First-principles data

Rh substituting for one Si atom in the outermost layer of the Si/Ti-terminated C54-TiSi₂(131) surface, axes a < b < c by rev-vdW-DF2 (remark: this method missed its lab check on pure metals) -> substitution energy E_sub (Rh on the Si site, elemental solid reference states) 0.46 eV, solute segregation energy (zero at the corresponding site 4.6 Å deep, negative where this site is more stable) -0.52 eV
cubic ordered Ga₀.₂₅Al₀.₇₅P in P4̄3m, K atom occupying a Ga lattice site, an ordered alloy by DD-RSH-CAM -> distance between K and its nearest neighbor P in the +1 charge state 2.86 Å, distance of the K atom from the lattice site, charge +1 0.62 Å, distance between K and its nearest neighbor P in the 0 charge state 2.80 Å, distance of the K atom from the lattice site, charge 0 0.61 Å, distance between K and its nearest neighbor P in the -1 charge state 2.74 Å, distance of the K atom from the lattice site, charge -1 0.48 Å
defect complex of N_O and H near the interface of amorphous Al₂O₃ on amorphous InGaZn₄O₇, 0.3 Å into the amorphous Al2O3 from interface 1 by HISS (remark: one site in one model; one charge is only metastable; the same calculation in HSE06 missed its lab check) -> (0/-1) charge transition level above the VBM of amorphous InGaZn₄O₇ 6.35 eV, (0/-2) charge transition level above the VBM of amorphous InGaZn₄O₇ 4.51 eV
amorphous In-Ga mixed oxide with a molar In-to-Ga ratio of 2:1, O atom (bonded to 3 Ga; 2.76 Å from the defect) at an O vacancy holding one H (charge +1; as H on metal; the missing O was bonded to 2 In and 2 Ga; nearest metals Ga at 1.8 Å, Ga at 2.6 Å, In at 2.7 Å, Ga at 3.5 Å and Ga at 3.5 Å) by HSE06 on r²SCAN geometries (remark: such values missed their lab check; a learned potential made the glass; includes a lasting rearrangement of the glass) -> NQCC C_Q for ¹⁷O 5.00 MHz
a free-standing (0001) film of 7 cation layers cut from wurtzite (P63mc) AlN, 2×2 cell, with 3 × (OH⁻ added on the positive face and H⁺ added on the negative face), doped with 1 Lu for Al per 33 Å² cell, dopants in the middle layers by r²SCAN on r²SCAN+rVV10 geometries (remark: not checked against measurements) -> solution energy (taking up rock-salt LuN and giving off wurtzite AlN) 2.060 eV per Lu
Si₄O₅N₂ in non-crystalline form, reaction Si-N + H2 → Si-H + H-N of one molecule with one Si-N bond, at one 1.74 Å bond picked as typical, with the attacked Si bonded to 2 O and 2 N, and the leaving N to 3 Si at angles of 115° and 126° to the bond, in the product by r²SCAN+rVV10 (remark: a learned potential made the glass) -> net atomic charge on the attacked Si (Bader) 3.10 e, Bader charge of the leaving nitrogen -1.99 e, Bader charge on the attacking H atom of the molecule -0.68 e, atoms-in-molecules (AIM) net charge of the transferred hydrogen 0.46 e
Ag at the (101̄3)[12̄10] symmetric tilt boundary in hexagonal close-packed Ru, substituting for Ru, 1.5 solute atoms per nm² by LAK + Landauer transport (remark: the same calculation in r2SCAN missed its lab check on pure metals' clean boundaries; may not be converged) -> added area-specific resistance vs. the undoped boundary 0.081 fΩ m², specific resistance 0.399 fΩ m², mean electron reflection probability 41.4 %, Landauer conductance per unit cross-sectional area 1.037 ×10¹⁵ S/m²
Y,P-codoped polar orthorhombic Hf₀.₅Zr₀.₅O₂ (Pca2₁) with 3.12% Y and 3.12% P on the cation sites, stress-free, one quasi-random Hf15Zr15YPO64 cell by HSE06 -> mean static k value at fixed strain 23.2, static dielectric constant along the long a axis at fixed strain 19.8, κ along b (static, fixed strain) 24.4, ε33^S (static, polar axis c) 25.6